1. beta-Ga2O3 in C2/m, Fe on Ga's site next to Sn on Ga's site, charge +1, spin 5/2, on the Ga site with 6 O at a mean 2.00 Å and the Ga site with 6 O at a mean 2.00 Å, about C1 symmetry, nucleus: Fe with 6 O at 1.93 to 2.18 Å, part of the defect and with the most spin: hybrid DFT (HSE06) (remark: transition-metal guests' couplings missed their lab check; the orbital term is left out, and may be large) principal value of A(⁵⁷Fe) closest to zero -20.4 MHz, principal value of A(⁵⁷Fe) with the middle absolute value -20.7 MHz, largest-magnitude principal component of A(⁵⁷Fe) -20.8 MHz, core-polarization contribution to the ⁵⁷Fe isotropic hyperfine coupling constant -29.9 MHz
2. hexagonal gallium(III) nitride, calcium-iron pair (Ca_Ga–Fe_Ga), charge 0, spin 2, about Cs symmetry, nucleus: Fe with 4 N at 1.82 to 1.95 Å, part of the defect and with the most spin: hybrid DFT (HSE06) (remark: transition-metal guests' couplings missed their lab check; the orbital term is left out, and may be large) principal value of A(⁵⁷Fe) closest to zero -11.6 MHz, principal value of A(⁵⁷Fe) with the middle absolute value -13.3 MHz, largest-magnitude principal component of A(⁵⁷Fe) -16.9 MHz, core-polarization contribution to the ⁵⁷Fe isotropic hyperfine coupling constant -30.2 MHz